formula	case	functional	volume per cation site [Å³]	mean polar displacement of the anions from their fluorite sites [Å]
lanthanum- and cerium-doped Pca2_1 Hf0.5Zr0.5O2 with the two dopants on 6.25% and 3.12% of the cation sites respectively and 1.56% of the O sites vacant for charge compensation	stress-free, one quasi-random Zr15Hf14La2CeO63 cell	r2SCAN+rVV10	34.43	0.262